[r²SCAN+SOC] PtSi2 (Pnnm): formation energy = -0.41 eV/atom
[SG4] Hf3S4Te2 (C2/m), sheet, 1 layer (remark: doubtful: it includes the strain energy of another functional's geometry): formation energy = -1.28 eV/atom
[PET-OMAD-S (machine-learned potential)] Pt5Cu4 (I4/mmm): formation energy = -0.09 eV/atom
[LDA] MgMn2O8 (P-3m1) (remark: doubtful: it includes the strain energy of another functional's geometry): formation energy = -1.66 eV/atom
[PBEsol] Mg2RuSn (P63/mmc): formation energy = -0.17 eV/atom
[SevenNet-l3i5 (machine-learned potential)] Hf2NbC3 (P-3m1): formation energy = -0.87 eV/atom
[PET-OMAD-S (machine-learned potential)] ScTiP (P4/nmm): formation energy = -1.23 eV/atom
[r2SCAN] Cs2PbCd2Se4 (C2/m): formation energy = -1.01 eV/atom